With HSE06, we obtain for CsBH<sub>2</sub>F<sub>2</sub> (P-4m2, tetragonal) (Pmm2 order with 67% unlike pairs) a relative energy E<sub>rel</sub> (reference: Imm2 ordering) of 4.309 meV/atom. With HSEsol, we obtain for Nb<sub>2</sub>W<sub>2</sub>CN<sub>2</sub> (C2, monoclinic) (C2 order) (remark: doubtful: it includes the strain energy of another functional's geometry) a relative energy E<sub>rel</sub> (reference: Imm2 ordering) of -12.39 meV/atom. With PET-OMAD-S (machine-learned potential), we obtain for Cu<sub>2</sub>SiSe<sub>3</sub> (Cm, monoclinic) (Cm order with 56% unlike pairs) a relative energy E<sub>rel</sub> (reference: Imm2 ordering) of 0.000 meV/atom. With r2SCAN+D3(BJ), we obtain for SbAs (Pmma, orthorhombic) (Pmma order with 67% unlike pairs) a relative energy E<sub>rel</sub> (reference: Imm2 ordering) of 51.17 meV/atom. Calculations on Hg<sub>3</sub>S<sub>2</sub>Te (Cm, monoclinic) with PBEsol yield a relative energy E<sub>rel</sub> (reference: Imm2 ordering) of 0.000 meV/atom. Calculations on W2SSe3 (Cm) with rev-vdW-DF2 yield a relative energy E<sub>rel</sub> (reference: Imm2 ordering) of -1.170 meV/atom. Calculations on LaCoNiGa<sub>5</sub> (C2/m, monoclinic) with HSE06 (remark: doubtful: it includes the strain energy of another functional's geometry) yield a relative energy E<sub>rel</sub> (reference: Imm2 ordering) of -3.680 meV/atom. With r²SCAN, we obtain for Li3Y3Pd2PtSi3 (Cm) (Cm order) (remark: doubtful: it includes the strain energy of another functional's geometry) a relative energy E<sub>rel</sub> (reference: Imm2 ordering) of -0.172 meV/atom. With OFR2, we obtain for Ge<sub>2</sub>SnSSe<sub>2</sub> (C2, monoclinic) (C2 order with 50% unlike pairs) (remark: doubtful: it includes the strain energy of another functional's geometry) a relative energy E<sub>rel</sub> (reference: Imm2 ordering) of -0.895 meV/atom. Calculations on Na<sub>3</sub>BrI<sub>2</sub> (Cc, monoclinic) (P1 order with 56% unlike pairs) with HSE06 (remark: doubtful: it includes the strain energy of another functional's geometry) yield a relative energy E<sub>rel</sub> (reference: Imm2 ordering) of -0.589 meV/atom. With LDA, we obtain for Ta2InSe2S2 (Cc) (Cc order with 71% unlike pairs) (remark: doubtful: it includes the strain energy of another functional's geometry) a relative energy E<sub>rel</sub> (reference: Imm2 ordering) of 20.18 meV/atom. With PBEsol+D3(BJ), we obtain for Li<sub>2</sub>GeTe<sub>3</sub> (Cm, monoclinic) (Cm order) (remark: doubtful: it includes the strain energy of another functional's geometry) a relative energy E<sub>rel</sub> (reference: Imm2 ordering) of -3.599 meV/atom. Calculations on HfNbCrN<sub>3</sub> (C2/m, monoclinic) with HSE06 (remark: not the ground state; doubtful: it includes the strain energy of another functional's geometry) yield a relative energy E<sub>rel</sub> (reference: Imm2 ordering) of -25.43 meV/atom. Calculations on Ag2GeS3 (Cc) with PBEsol yield a relative energy E<sub>rel</sub> (reference: Imm2 ordering) of -15.64 meV/atom. With TPSS, we obtain for SrPbHf2O6 (Pmma) (Pmma order with 33% unlike pairs) (remark: doubtful: it includes the strain energy of another functional's geometry) a relative energy E<sub>rel</sub> (reference: Imm2 ordering) of 0.067 meV/atom. With HSE06, we obtain for InPd4BiSb2 (Cc) (remark: doubtful: it includes the strain energy of another functional's geometry) a relative energy E<sub>rel</sub> (reference: Imm2 ordering) of -14.38 meV/atom. Calculations on YSc<sub>2</sub>In<sub>2</sub>N<sub>5</sub> (C2/c, monoclinic) with PBEsol yield a relative energy E<sub>rel</sub> (reference: Imm2 ordering) of -1.670 meV/atom. Calculations on Pb<sub>4</sub>Se<sub>3</sub>Te (P2/c, monoclinic) with HSE06 (remark: doubtful: it includes the strain energy of another functional's geometry) yield a relative energy E<sub>rel</sub> (reference: Imm2 ordering) of -7.296 meV/atom. With HSE06, we obtain for CsTlTcFCl<sub>5</sub> (P4<sub>2</sub>mc, tetragonal) (remark: doubtful: it includes the strain energy of another functional's geometry) a relative energy E<sub>rel</sub> (reference: Imm2 ordering) of -2.540 meV/atom. With rev-vdW-DF2, we obtain for Cd2SnZn2Te5 (Cm) (Cm order with 53% unlike pairs) (remark: doubtful: it includes the strain energy of another functional's geometry) a relative energy E<sub>rel</sub> (reference: Imm2 ordering) of -4.022 meV/atom. With HSE06, we obtain for In<sub>2</sub>AsPS<sub>6</sub> (Pmmm, orthorhombic) a relative energy E<sub>rel</sub> (reference: Imm2 ordering) of 0.336 meV/atom.